Simulation summary

formula & system & functional & remark & bond strength (BDE, 0 K) [eV] \\
\hline
the gas-phase dissociation Ti(MeCp)Cl3 → Ti(MeCp)Cl2 + Cl & - & PBE0-D3(BJ)//ωB97X-D3(BJ) & not checked against measurements & 3.59 \\
the gas-phase dissociation TaH2F3 → TaHF3 + H & - & PBE0-D3(BJ)//ωB97X-D3(BJ) & not checked against measurements & 2.73 \\
gas-phase dissociation Sn(acac)2 → Sn(acac) + acac & acac: acetylacetonato & ωB97M-V//ωB97X-D3(BJ) & not checked against measurements & 3.63 \\
the gas-phase dissociation CBr2 → CBr + Br & - & B2GP-PLYP-D3(BJ)//ωB97X-D3(BJ) & not checked against measurements & 2.63 \\
gas-phase dissociation EtSH → CH2CH2SH + H & parent molecule: ethanethiol & r2SCAN-D4//ωB97X-D3(BJ) & not checked against measurements & 4.03 \\
reaction NiCl2(NH3)(g) → NiCl2(g) + NH3(g) & - & B2GP-PLYP-D3(BJ)//ωB97X-D3(BJ) & not checked against measurements & 1.24 \\
the gas-phase dissociation SiH3SiH → Si(SiH3) + H & - & B2GP-PLYP-D3(BJ)//ωB97X-D3(BJ) & not checked against measurements & 3.10 \\
the gas-phase dissociation MoF2(NH2) → MoF2 + NH2 & - & PBE0-D3(BJ)//ωB97X-D3(BJ) & not checked against measurements & 3.70 \\
gas-phase dissociation AlMe2(dmp) → AlMe2 + dmp & dmp: 3-dimethylaminopropyl & ωB97M-V//ωB97X-D3(BJ) & not checked against measurements & 4.49 \\
gas-phase dissociation Rh(Me-amd)(cod) → Rh(Me-amd) + cod & Me-amd: N,N'-dimethylacetamidinato, cod: 1,5-cyclooctadiene & B2GP-PLYP-D3(BJ)//ωB97X-D3(BJ) & not checked against measurements; a ground state's spin is unsure; spin-contaminated & 4.28 \\
reaction W(NH2)2(g) → W(NH2)(g) + NH2(g) & - & B2GP-PLYP-D3(BJ)//ωB97X-D3(BJ) & not checked against measurements; a ground state's spin is unsure & 3.97 \\
homolytic cleavage of the Sn–Cl bond in gaseous SnCl & - & CCSD(T)//ωB97X-D3(BJ) & not checked against measurements; an atom's spin-orbit lowering may be too small & 3.80 \\
splitting of a free BClI2 molecule into neutral BI2 and Cl fragments & - & r2SCAN-D4//ωB97X-D3(BJ) & not checked against measurements & 4.80 \\
splitting of a free NbO2F molecule into neutral NbOF and O fragments & - & ωB97M-V//ωB97X-D3(BJ) & not checked against measurements & 6.68 \\
splitting of a free LaH2(NH2) molecule into neutral LaH(NH2) and H fragments & - & B2GP-PLYP-D3(BJ)//ωB97X-D3(BJ) & not checked against measurements & 2.82 \\
gas-phase dissociation SnMeBr → SnBr + CH3 & - & r2SCAN-D4//ωB97X-D3(BJ) & not checked against measurements & 2.14 \\
gas-phase dissociation BCl2(NMe3) → BCl2 + NMe3 & - & CCSD(T)//ωB97X-D3(BJ) & not checked against measurements & 1.52 \\
gas-phase dissociation AlMe(Me-amd) → AlMe + Me-amd & Me-amd: N,N'-dimethylacetamidinato & CCSD(T)//ωB97X-D3(BJ) & not checked against measurements & 3.38 \\
the gas-phase dissociation Ta(NEt)H3 → TaH3 + NEt & - & ωB97M-V//ωB97X-D3(BJ) & not checked against measurements & 6.44 \\
gas-phase dissociation AlMe(NMe2) → Al(NMe2) + CH3 & - & CCSD(T)//ωB97X-D3(BJ) & not checked against measurements & 1.63 \\
splitting of a free SnHCl2 molecule into neutral SnHCl and Cl fragments & - & PBE0-D3(BJ)//ωB97X-D3(BJ) & not checked against measurements & 2.52 \\
reaction GaCl3(PH3)(g) → GaCl3(g) + PH3(g) & - & ωB97M-V//ωB97X-D3(BJ) & not checked against measurements & 0.64 \\
gas-phase dissociation SiMe(NC4H8) → Si(NC4H8) + CH3 & ligand: pyrrolidino & r2SCAN-D4//ωB97X-D3(BJ) & not checked against measurements & 2.84 \\
reaction IrF(NH2)(g) → IrF(g) + NH2(g) & - & PBE0-D3(BJ)//ωB97X-D3(BJ) & not checked against measurements; includes a large, rough spin-orbit shift; a ground state's spin is unsure & 3.73 \\